{"formula": "MgZnSe2(11-20) surface", "sg": "P3m1", "case": "4.1 Å thick", "xc": "PBE+D3(BJ)", "calculated direct band gap [eV]": 3.064}